Ni<sub>2</sub>PtCu<sub>5</sub> in I4/mmm
functional: PBEsol
formation energy per atom: -0.03 eV/atom

CeFeGa2 in Cmcm
functional: r2SCAN+rVV10
formation energy per atom: -0.23 eV/atom

Cu<sub>2</sub>Pd<sub>7</sub> in C2/m
functional: RPA@r2SCAN
formation energy per atom: -0.07 eV/atom

C12H8AuN5O3 in C2
functional: rVV10
formation energy per atom: -0.04 eV/atom

Ti<sub>2</sub>WSe<sub>6</sub> in P-6m2
functional: TM
remark: doubtful: it includes the strain energy of another functional's geometry
formation energy per atom: -0.88 eV/atom

FeGe4S2Te3 in Cm
functional: SevenNet-l3i5 (machine-learned potential)
formation energy per atom: -0.05 eV/atom

C<sub>4</sub>MnNTe<sub>5</sub> in C2/c
functional: r2SCAN+D3(BJ)
remark: doubtful
formation energy per atom: 0.85 eV/atom

C<sub>11</sub>H<sub>24</sub>Cl<sub>6</sub>Al<sub>2</sub>Te<sub>2</sub> in P-1
functional: mBEEF
remark: doubtful: it includes the strain energy of another functional's geometry
formation energy per atom: -0.46 eV/atom

In<sub>2</sub>Zn<sub>2</sub>S<sub>2</sub>Se<sub>3</sub> in P-3m1
functional: PET-MAD-S 1.6+D3(BJ) (machine-learned potential)
formation energy per atom: -0.70 eV/atom

Pb2CuWO6 in Fm-3m
functional: PBEsol
formation energy per atom: -1.45 eV/atom

Mn<sub>3</sub>CdSe<sub>2</sub>Te<sub>2</sub> in R3m
functional: HSE06
remark: not the ground state
formation energy per atom: -0.80 eV/atom

CoRb<sub>2</sub>F<sub>4</sub> in I4/mmm, spins ferromagnetic
functional: PBEsol
formation energy per atom: -2.29 eV/atom

TaRb<sub>3</sub>SeTe<sub>3</sub> in R3m
functional: PET-OMat-S (machine-learned potential)
formation energy per atom: -0.88 eV/atom

TaRh3 in P63/mmc
functional: PBEsol
formation energy per atom: -0.60 eV/atom

Ti3PdPt2Si3 in P3m1
functional: MACE-MPA-0 (machine-learned potential)
formation energy per atom: -0.41 eV/atom

Bi2ScS4I in C2/m
functional: r2SCAN
formation energy per atom: -1.01 eV/atom